compound & symmetry & functional & calculated band gap [eV] \\
\hline
Cs2LiScI6 & Fm-3m & DD-r²SCANH with spin-orbit coupling & 3.97 \\